Simulation summary

amorphous In-Ga-O with In:Ga = 2:1, In atom (bonded to 6 O; 2.89 Å from the defect) at interstitial H (charge -1; as a hydroxyl; nearest metals Ga at 2.4 Å, In at 2.5 Å, In at 2.7 Å, In at 2.9 Å and In at 3.0 Å) by HSE06 on r²SCAN geometries (remark: such values missed their lab check, which had only other elements; a learned potential made the glass; the structure isn't a minimum in HSE06; it may ionize in a larger cell; metals trap two of the electrons, and in HSE06 such forms are almost never as stable as charge +1) → QCC C_Q for In-115 271 MHz
amorphous 3:1:1 indium-gallium-zinc oxide, In atom (bonded to 5 O and 1 H; to 6 O without the defect; 1.92 Å from the defect) at an O vacancy holding one H (charge -1; as H on metal; the missing O was bonded to 2 In and 2 Zn; nearest metals Zn at 1.9 Å, In at 2.2 Å, In at 2.3 Å, Zn at 2.3 Å and Zn at 3.0 Å) by r2SCAN (remark: such values missed their lab check, which had only other elements; a learned potential made the glass; it may ionize in a larger cell; metals trap two of the electrons, and in HSE06 such forms are almost never as stable as charge +1; the sign means little, as η is near 1) → QCC C_Q for In-115 135 MHz, electric field gradient asymmetry parameter 1
amorphous 10:1:1 indium-gallium-zinc oxide, In atom (neighbours O at 2.12, 2.13, 2.19, 2.28 and 2.35 Å; H at 1.90 Å; nearest metal In at 3.30 Å; 1.9 Å from the defect) at an O vacancy with one H 2.1 Å away (charge -1; as H on metal; the missing O was bonded to 3 In and 1 Zn; the metals nearest to the vacant site are In at 1.6 Å, In at 1.8 Å, Zn at 2.4 Å, In at 2.8 Å and In at 3.5 Å) by LAK on r²SCAN geometries (remark: such values missed their lab check, which had only other elements; a learned potential made the glass; it may ionize in a larger cell; metals trap two of the electrons, and in HSE06 such forms are almost never as stable as charge +1) → QCC C_Q for In-115 67 MHz, electric field gradient asymmetry parameter 0.78
amorphous In-Zn-O with In:Zn = 5:1, In atom (neighbours O at 2.07, 2.09, 2.09 and 2.12 Å; nearest metal In at 3.21 Å; 2.21 Å from the defect) at an O vacancy (charge +2; the missing O was bonded to 3 In; nearest metals In at 2.2 Å, In at 2.4 Å, In at 2.7 Å, Zn at 2.9 Å and In at 3.4 Å) by r2SCAN (remark: such values missed their lab check, which had only other elements; a learned potential made the glass) → QCC C_Q for In-115 367 MHz, electric field gradient asymmetry parameter 0.40
amorphous In-Zn-O with In:Zn = 1:1, In atom (bonded to 5 O; to 6 O without the defect; 2.80 Å from the defect) at interstitial H (charge -1; as a hydroxyl; nearest metals Zn at 2.5 Å, Zn at 2.7 Å, In at 2.8 Å, In at 2.8 Å and In at 3.0 Å) by LAK on r²SCAN geometries (remark: such values missed their lab check, which had only other elements; a learned potential made the glass; it may ionize in a larger cell; metals trap two of the electrons, and in HSE06 such forms are almost never as stable as charge +1) → QCC C_Q for In-115 206 MHz
amorphous 3:2:1 indium-gallium-zinc oxide, In atom (bonded to 6 O; 2.64 Å from the defect) at interstitial H (charge +1; as a hydroxyl; nearest metals Ga at 2.5 Å, In at 2.6 Å, In at 2.7 Å, In at 2.8 Å and In at 2.8 Å) by r2SCAN (remark: such values missed their lab check, which had only other elements; a learned potential made the glass) → QCC C_Q for In-115 236 MHz, electric field gradient asymmetry parameter 0.66
amorphous In-Zn oxide (In:Zn = 1:5), In atom (bonded to 5 O; 3.07 Å from the defect) at interstitial H (charge -1; as H on metal; nearest metals Zn at 1.6 Å, Zn at 1.7 Å, Zn at 2.4 Å, Zn at 2.5 Å and In at 3.1 Å) by LAK on r²SCAN geometries (remark: such values missed their lab check, which had only other elements; a learned potential made the glass; usually not the lowest form at this charge; the sign means little, as η is near 1) → QCC C_Q for In-115 -108 MHz
amorphous In-Zn-O with In:Zn = 2:1, In atom (bonded to 4 O at 2.04 to 2.09 Å), non-defective cell, melt-quench realization 7 by LAK on r²SCAN geometries (remark: such values missed their lab check, which had only other elements; a learned potential made the glass) → QCC C_Q for In-115 115 MHz
amorphous In-Ga-Zn oxide (In:Ga:Zn = 2:1:3), In atom (with a share of the trapped electrons; neighbours O at 2.06, 2.09, 2.14 and 2.24 Å; nearest metal Zn at 3.13 Å; 2.09 Å from the defect) at an O vacancy (charge 0; the missing O was bonded to 3 In and 1 Zn; nearest metals Zn at 1.9 Å, In at 1.9 Å, In at 2.1 Å, In at 2.3 Å and Ga at 3.3 Å) by r2SCAN (remark: such values missed their lab check, which had only other elements; a learned potential made the glass; the sign means little, as η is near 1) → QCC C_Q for In-115 159 MHz, electric field gradient asymmetry parameter 0.90
amorphous InGaZnO<sub>4</sub>, In atom (bonded to 5 O; to 6 O without the defect; 3.79 Å from the defect) at an O vacancy with one H 2.3 Å away (charge -1; as H on metal; the missing O was bonded to 3 In and 1 Ga; the metals nearest to the vacant site are In at 1.9 Å, In at 1.9 Å, Ga at 2.1 Å, In at 2.6 Å and Ga at 3.6 Å) by r2SCAN (remark: such values missed their lab check, which had only other elements; a learned potential made the glass; it may ionize in a larger cell; metals trap two of the electrons, and in HSE06 such forms are almost never as stable as charge +1) → QCC C_Q for In-115 136 MHz, electric field gradient asymmetry parameter 0.44
amorphous 5:1:6 indium-gallium-zinc oxide, In atom (bonded to 5 O; to 6 O without the defect; 3.14 Å from the defect) at interstitial H (charge -1; as H on metal; nearest metals Zn at 1.7 Å, Zn at 1.9 Å, In at 2.3 Å, Zn at 2.5 Å and Zn at 3.1 Å) by HSE06 on r²SCAN geometries (remark: such values missed their lab check, which had only other elements; a learned potential made the glass; usually not the lowest form at this charge; includes a lasting rearrangement of the glass) → QCC C_Q for In-115 205 MHz
amorphous In-Ga-O with In:Ga = 1:1, In atom (bonded to 5 O; 3.51 Å from the defect) at an O vacancy holding one H (charge +1; as H on metal; the missing O was bonded to 3 Ga; nearest metals Ga at 1.7 Å, Ga at 2.0 Å, Ga at 2.3 Å, Ga at 3.3 Å and In at 3.5 Å) by HSE06 on r²SCAN geometries (remark: such values missed their lab check, which had only other elements; a learned potential made the glass) → QCC C_Q for In-115 301 MHz
amorphous 2:3:1 indium-gallium-zinc oxide, In atom (bonded to 6 O; 3.24 Å from the defect) at interstitial H (charge -1; as H on metal; nearest metals Ga at 1.5 Å, Ga at 2.5 Å, Ga at 2.7 Å, In at 2.9 Å and In at 3.2 Å) by LAK on r²SCAN geometries (remark: such values missed their lab check, which had only other elements; a learned potential made the glass; usually not the lowest form at this charge; the sign means little, as η is near 1) → QCC C_Q for In-115 -111 MHz
amorphous In-Ga-O with In:Ga = 1:2, In atom (bonded to 6 O at 2.08 to 2.33 Å), non-defective cell, melt-quench realization 3 by LAK on r²SCAN geometries (remark: such values missed their lab check, which had only other elements; a learned potential made the glass; the sign means little, as η is near 1) → QCC C_Q for In-115 245 MHz
amorphous 1:4:1 indium-gallium-zinc oxide, In atom (bonded to 5 O at 2.01 to 2.19 Å), non-defective cell, melt-quench realization 3 by LAK on r²SCAN geometries (remark: such values missed their lab check, which had only other elements; a learned potential made the glass) → QCC C_Q for In-115 280 MHz
amorphous 4:1:1 indium-gallium-zinc oxide, In atom (bonded to 5 O and 1 H; to 5 O without the defect; 1.95 Å from the defect) at an O vacancy with one H 2.6 Å away (charge -1; as H on metal; the missing O was bonded to 3 In and 1 Zn; the metals nearest to the vacant site are Ga at 1.7 Å, In at 1.7 Å, In at 2.5 Å, In at 2.9 Å and Zn at 3.2 Å) by LAK on r²SCAN geometries (remark: such values missed their lab check, which had only other elements; a learned potential made the glass; metals trap two of the electrons, and in HSE06 such forms are almost never as stable as charge +1) → QCC C_Q for In-115 191 MHz